[r²SCAN] orthorhombic yttrium palladium silicide (Y2PdSi3) [Fmmm, No. 69], (111) surface, terminated by 2 Si, with 2 Y beneath: work function = 4.00 eV
[HSE] Cd0.743Zn0.257Se [F-43m, No. 216], random solid solution: calculated band gap = 1.70 eV
[r²SCAN] orthorhombic Ta-W compound TaW [Imma, No. 74], (101) surface, W-terminated, with Ta beneath: tensile surface stress averaged over directions = 3.8 N/m
[r2SCAN+rVV10 with HSE06 band edges] monoclinic barium calcium telluride (BaCa5Te6) [C2/m, No. 12], V_Te, 8j site at (0.24, 0.33, 0.74) (remark: further charges may be stable): emission width at 300 K (hole capture at charge +1) = 0.42 eV
[r²SCAN] hexagonal calcium zinc oxysulfide [P6_3mc, No. 186], (11-20) surface, CaZnOS-terminated, with CaZnOS beneath, from the bulk band edges: ionization potential = 5.26 eV
[r²SCAN] orthorhombic Mo-Ru compound MoRu3 [Pmmn, No. 59], (001) surface, terminated by 2 Ru, with MoRu beneath: outer atoms move out from slab middle (Ru) = -0.10 Å
[r2SCAN with HSE06 band edges] tetragonal hafnium(IV) silicate [I4_1/amd, No. 141], As_i (remark: further charges may be stable): unpaired electrons (charge +5) = 0.00, unpaired electrons (charge +3) = 0.00, unpaired electrons (charge +1) = 0.00, unpaired electrons (charge 0) = 1, unpaired electrons (charge -1) = 0.00, unpaired electrons (charge -3) = 0.00
[r²SCAN] CrB-type strontium monosilicide [Cmcm, No. 63], (001) surface, SrSi-terminated, with SrSi beneath: work function = 2.70 eV
[r²SCAN] BaRuO4 [P21/c], (011) surface, ending in O over O and BaRu, from the bulk band edges: ionization potential = 5.26 eV
[r²SCAN] monoclinic La2N2Se [C2/c, No. 15], (101) surface, La-terminated, with N2Se beneath, from the bulk band edges: electron affinity = 1.66 eV
[r2SCAN+U] tetragonal spinel MnV2O4 [I4_1/a, No. 88], (110) surface, terminated by half a plane of Mn, with 2 O beneath: moment within spheres of topmost atoms (Mn) = 3.95 μB, moment within spheres of topmost atoms (V) = 1.46 μB
[HSE] CuAl0.75In0.25Se2 [I-42d, No. 122], random solid solution: calculated band gap with spin-orbit coupling = 1.75 eV, calculated gap bowing = 0.69 eV
[r2SCAN with HSE06 band edges] 3R-copper scandium oxide, Cl_O (remark: further charges may be stable): transition level above valence band (+1/-1) = 2.79 eV, transition level below conduction band (+1/-1) = 0.81 eV
[HSE] B1 magnesium monoxide, V_O–Ti_Mg pair: binding energy (positive if they attract) (Ti_Mg(+2) + v_O(+1) → Ti_Mg–v_O(+3)) = -0.94 eV, binding energy (positive if they attract) (Ti_Mg(+1) + v_O(+1) → Ti_Mg–v_O(+2)) = -0.37 eV, binding energy (positive if they attract) (Ti_Mg(+1) + v_O(0) → Ti_Mg–v_O(+1)) = 0.25 eV, binding energy (positive if they attract) (Ti_Mg(0) + v_O(0) → Ti_Mg–v_O(0)) = 0.59 eV, binding energy (positive if they attract) (Ti_Mg(0) + v_O(0) + e⁻ → Ti_Mg–v_O(-1)) = 0.85 eV
[r²SCAN] orthorhombic yttrium gallium sulfide (Y3GaS6) [Cmc2_1, No. 36]: energy above hull = 0.0 meV/atom, cohesive energy = 5.31 eV/atom, density = 3.83 g/cm³
[r²SCAN] hexagonal Zr-Sn compound Zr5Sn3 [P6_3/mcm, No. 193], (10-10) surface, Sn-terminated, with Zr beneath: work function = 4.31 eV
[r²SCAN] cubic rubidium trifluorocadmate, (100) surface, terminated by half a plane of RbF, with CdF2 beneath: tensile surface stress averaged over directions = 0.4 N/m
[HSE] zircon scandium orthovanadate, Si_V (remark: further charges may be stable): transition level above valence band (+1/0) = 0.11 eV, transition level below conduction band (+1/0) = 4.13 eV, transition level above valence band (0/-1) = 0.70 eV, transition level below conduction band (0/-1) = 3.54 eV
[HSE] α-quartz SiO2 [P3221], Mg on Si's site next to N on O's site (remark: Mg_Si–N_O can rearrange into a lower defect): net spin moment (charge +2) = 1 μB, net spin moment (charge +1) = 2 μB, net spin moment (charge 0) = 1 μB, net spin moment (charge -1) = 2 μB, net spin moment (charge -2) = 1 μB
[r2SCAN with HSE06 band edges] monoclinic BaZn2(AsO4)2 [P2_1/c, No. 14], Ba_Zn, at (0.43, 0.08, 0.72) on a 4e lattice site: transition level above valence band (+1/0) = 1.18 eV, transition level below conduction band (+1/0) = 4.02 eV
[RPA+ on HSE06's orbitals] gallium monoarsenide, migration of the lithium interstitial, zinc-blende, +1 charge state: migration barrier (in all three dimensions) = 0.54 eV
[r2SCAN with HSE06 band edges] Lu2WO6 [P212121], N on O's site, site 4a at 0.18 0.64 0.82 (remark: further charges may be stable): zero phonon line (electron capture at charge 0) = 2.81 eV, relaxation energy (electron capture at charge 0) = 1.54 eV, mean phonon energy (electron capture at charge 0) = 51 meV, lower bound on the Huang Rhys factor (electron capture at charge 0) = 30.5, classical barrier to nonradiative capture (electron capture at charge 0) = 0.26 eV, emission peak if radiative (electron capture at charge 0) = 1.26 eV
[r2SCAN+rVV10 with HSE06 band edges] tetragonal Ba2TeSe2 [I4/mmm, No. 139], Br_Se, at the chemical potential limit most favorable to the defect: formation energy with Fermi level in mid gap = 0.89 eV
[r2SCAN with HSE06 band edges] MgAgAs-type TiPtGe, V_Ti: unpaired electrons (charge -4) = 0.00